First-principles data

Crystal	Symmetry	Case	Theory	Remark	Result
β-Si3N4	-	substitutional lead on the silicon site (Pb(Si)), net charge -2 e	DFT-r2SCAN	such values missed their lab check	average change in nitrogen 1s binding energy from its perfect-crystal value for 3 atoms 1.9 Å from the defect center (initial-state approximation) -2.17 eV; initial-state N 1s BE shift vs. pristine bulk (one atom, 2.8 Å from defect center) -3.39 eV; average change in silicon 2p binding energy from its perfect-crystal value for 4 atoms 2.9 Å from the defect center (initial-state approximation) -1.27 eV; initial-state N 1s BE shift vs. pristine bulk (one atom, 2.9 Å from defect center) -0.69 eV; average change in silicon 2p binding energy from its perfect-crystal value for 2 atoms 3.0 Å from the defect center (initial-state approximation) -1.28 eV; average change in nitrogen 1s binding energy from its perfect-crystal value for 2 atoms 3.5 Å from the defect center (initial-state approximation) -0.66 eV
wurtzite AlN	-	substitutional germanium on the nitrogen site (Ge(N)), net charge -1 e	DFT-r2SCAN	such values missed their lab check	initial-state N 1s core-level binding energy shift relative to the pristine crystal, averaged over 4 atoms at 3.2 Å from the defect center (lower value of 2 inequivalent site types at that distance) -0.64 eV; initial-state ΔEB(N 1s) w.r.t. perfect crystal (avg. of 6 atoms at r = 3.2 Å from defect center, higher-valued of 2 site types at this r) -0.59 eV
wurtzite GaN	P63mc	F on N's site, charge 0	DFT-r2SCAN	such values missed their lab check	initial-state N 1s BE shift vs. pristine bulk (one atom, 4.1 Å from defect center) -0.27 eV; initial-state N 1s BE shift vs. pristine bulk (one atom, 4.2 Å from defect center) -0.29 eV
N2 O1 Si2	Cmc21	carbon–vacancy defect pair (C(N)–V(O)), net charge +1 e	DFT-r2SCAN	such values missed their lab check	N 1s binding energy shift from the defect-free crystal in the initial-state approximation, for one atom 2.5 Å from the defect centre (lower value of 2 site types at this distance) 0.93 eV; initial-state ΔEB(N 1s) w.r.t. perfect crystal (one atom at r = 2.5 Å from defect center, higher-valued of 2 site types at this r) 0.99 eV; initial-state N 1s BE shift vs. pristine bulk (one atom, 3.0 Å from defect center) 0.32 eV; initial-state N 1s BE shift vs. pristine bulk (one atom, 3.2 Å from defect center) 0.28 eV; initial-state N 1s BE shift vs. pristine bulk (one atom, 3.3 Å from defect center) 0.21 eV; initial-state N 1s BE shift vs. pristine bulk (one atom, 3.5 Å from defect center) 0.18 eV